Formula	Space group	Theory	B/G ratio	Longitudinal elastic wave velocity (vl) [km/s]	vt [km/s]	Average speed of sound [km/s]	ΘD [K]	Theoretical minimum κL [W m⁻¹ K⁻¹]
C2H8N4O6Zn	P-1, #2	r²SCAN+rVV10	2.85	4.28	2.09	2.35	335	1.1